First-principles data

* silicon carbide [F-43m, no. 216], substitutional Ni on the Si site at the Si core of a Lomer dislocation, Burgers vector 1/2⟨110⟩, line along ⟨110⟩, glide plane (001), core structure: 5/7 ring, one defect per 12.3 Å of line: DFT (r2SCAN) (remark: this method missed its lab check in Si; the crystal between the cell's cores is strongly sheared) Eb to the dislocation (Eb > 0 attractive), EF − E_VBM = 0.34 eV 1.43 eV, Eb to the dislocation (Eb > 0 attractive), EF − E_VBM = 1.66 eV 0.84 eV